Computed values

| crystal | case | method | remark | ground-state intrinsic atomic orbital charge q_IAO of Si [e] |
|---|---|---|---|---|
| model 2 of the SiO2/Si(110) interface | Si atom (bonded to 4 O at 1.59 to 1.84 Å; 0.0 Å from the defect's centre; 3.3 Å into the amorphous SiO2 from the interface) at a Si dangling bond (backed by three O) (charge +1; 3.2 Å into the amorphous SiO2 from the interface) in a stack | HSE06 hybrid DFT | one small model of the interface | 1.83 |